compound & case & functional & isotropic hyperfine parameter A_iso of ¹⁴N [MHz] & nitrogen-14 anisotropic hyperfine parameter (A∥ − a)/2 [MHz] & quadrupolar coupling constant CQ for nitrogen-14 [MHz] & ηQ & Voronoi spin population of the atom [electrons] & net s-electron spin within the atom's projector augmented-wave sphere [electrons] \\
\hline
β-Si3N4 & point defect Fe_i, charge +1, spin 3/2, about S6 symmetry, nucleus: N with 3 Si at 1.75 to 1.76 Å, 2.44 Å from the atom with the most spin, mean of 6 alike & HSE & 2.40 & 0.62 & -1.58 & 0.16 & 0.016 & 0.002 \\